DFT results

Within r²SCAN+rVV10, GdLaCl₃ (space group C2/m, No. 12) is found to have a net moment of 0.00 μB/atom.
Within r²SCAN, Cu₆Ti₂Sc (space group R3̄m, No. 166) is found to have a net moment of 0.00 μB/atom.
PuMn₂Na₃Se₆ (space group C2/m, No. 12) was studied in r²SCAN, where its net moment equals 1.08 μB/atom.
RuNi₂Sc₆ (space group Immm, No. 71) was studied in r²SCAN, where its net moment equals 0.06 μB/atom.
Within r²SCAN+U+rVV10, CuTlK₂Cl₅ (space group P4/mmm, No. 123) is found to have a net moment of 0.00 μB/atom.
Within r²SCAN, AlMnY₃S₇ (space group P6₃, No. 173) is found to have a net moment of 0.00 μB/atom.
Within r²SCAN+U, Na2CoO3 (space group C2/m) is found to have a net moment of 0.00 μB/atom.
YFe11Si (space group C2/m) was studied in r²SCAN, where its net moment equals 2.11 μB/atom.
EuSbO₂Cl (space group Cmcm, No. 63) was studied in r²SCAN, where its net moment equals 1.40 μB/atom.
CrRh2Se4 (space group C2/m) was studied in r²SCAN, where its net moment equals 0.00 μB/atom.
Al₂Ta₂Ti₃ (space group R3̄m, No. 166) was studied in r²SCAN, where its net moment equals 0.00 μB/atom.
Within r²SCAN+U, WHfMn₂O₈ (space group Cmmm, No. 65) is found to have a net moment of 0.00 μB/atom.